* aqueous complexation reaction [Rh(H2O)6]3+ + C6H5N3 = [Rh(C6H5N3)(H2O)5]3+ + H2O, ligand, in any protonation state: benzotriazole: r2SCAN-D4/SMD//B3LYP-D4 with 12 explicit outer waters (remark: the same calculation in ωB97M-V/SMD missed its lab check; the method's mean absolute error on like measurements is 2.9 log units) log K for binding at 25 °C 7.8
* aqueous complex formation ([Mn(C2H8N2)(H2O)4]^2+ + C2H8N2 = [Mn(C2H8N2)2(H2O)2]^2+ + 2 H2O), ligand, in any protonation state: ethylenediamine: ωB97M-V/C-PCM//B3LYP-D4 with no outer waters (remark: the same calculation in ωB97M-V/SMD missed its lab check) log K for binding at 25 °C 9.6
* aqueous complexation reaction [Cr(H2O)6]³⁺ + Br⁻ = [CrBr(H2O)5]²⁺ + H2O: PBE0-D3(BJ)/SMD//B3LYP-D4 with 12 explicit outer waters (remark: the same calculation in ωB97M-V/SMD missed its lab check; the method's mean absolute error on like measurements is 3.3 log units) log K for binding at 25 °C -2.3
* formation of [Pd(C2H3O2)2(H2O)2] from [Pd(C2H3O2)(H2O)3]⁺ and C2H3O2⁻ in aqueous solution with loss of H2O, ligand, in any protonation state: acetate: ωB97M-V/C-PCM//B3LYP-D4 with no outer waters (remark: the same calculation in ωB97M-V/SMD missed its lab check) log K for binding at 25 °C 16.3
* the aqueous equilibrium [Rh(H2O)6]³⁺ + C5H7O2⁻ ⇌ [Rh(C5H7O2)(H2O)4]²⁺ + 2 H2O, ligand, in any protonation state: acetylacetonate: ωB97M-V/SMD//B3LYP-D4 with no outer waters (remark: this method missed its lab check; the method's mean absolute error on like measurements is 9.3 log units) log K for binding at 25 °C 29.4, standard reaction Gibbs energy at 25 °C -167.8 kJ/mol
* the aqueous equilibrium [Hg(C2H5NO2)(OH)]⁺ + C2H4NO2⁻ + H2O ⇌ [Hg(C2H4NO2)2(H2O)2], ligand, in any protonation state: glycinate: ωB97M-V/SMD//B3LYP-D4 with no outer waters (remark: this method missed its lab check; the method's mean absolute error on like measurements is 9.3 log units) log K for binding at 25 °C 11.2, standard reaction Gibbs energy at 25 °C -64.1 kJ/mol
* reaction [Y(H3SiO4)(H2O)7]²⁺ + H3SiO4⁻ ⇌ [Y(H3SiO4)2(H2O)6]⁺ + H2O in aqueous solution, ligand, in any protonation state: silicate: LC-ωPBE-D3(BJ)/SMD//B3LYP-D4 with no outer waters (remark: the same calculation in ωB97M-V/SMD missed its lab check; the method's mean absolute error on like measurements is 10.4 log units) log K for binding at 25 °C 10.1
* ligand exchange reaction [Mn(H2O)6]³⁺ + NO3⁻ → [Mn(HNO3)(OH)(H2O)4]²⁺ + H2O in water, ligand, in any protonation state: nitrate: PBE0-D3(BJ)/SMD//B3LYP-D4 with no outer waters (remark: the same calculation in ωB97M-V/SMD missed its lab check; the method's mean absolute error on like measurements is 10.0 log units) log K for binding at 25 °C 5.2